Simulation summary

| crystal | space group | method | remark | result |
|---|---|---|---|---|
| CoFe3Pd2 | P4/mmm | MACE-MPA-0 (machine-learned potential) | - | elastic constant C44 99.34 GPa; Poisson's ratio (Hill average) 0.325; longitudinal speed of sound in a polycrystal 5.225 km/s; transverse speed of sound in a polycrystal 2.663 km/s; elastic Debye temperature 375.3 K |
| Sb4Se3 | R-3m | PBEsol+D3(BJ) | doubtful: it includes the strain energy of another functional's geometry | formation energy -0.15 eV per atom |
| HfZrCoNi | Amm2 | DFT-r2SCAN | - | density of states within about 0.2 eV of the Fermi level 0.790 states/eV per atom; mean Fermi velocity 2.961 10⁵ m/s |
| β-Al2O5Ti | Cmcm | rigid-ion Morse (force field) | doubtful: it relaxed to a cell whose proportions differ from the given one's by over 8% | volume 10.2 Å³ per atom |